DFT results

compound  space group  system  functional  remark  result
In2ScYN4  P4/mmm  biaxial ε_∥ = +1.2%, (001) plane  DFT (PBEsol)  without LO-TO splitting  highest Γ-point phonon frequency 512 cm-1
CaBa2C3N6  C2/m  -  HSE06 hybrid DFT  -  calculated E_gap 4.27 eV
WBa2O5  Pnma  +3.6% axial strain along [100] at fixed cross-section  r2SCAN meta-GGA  -  uniaxial tensile stress (negative in compression) 3.622 GPa
Ni5Co  P4/mmm  -  MEAM (force field)  -  bulk modulus B 195 GPa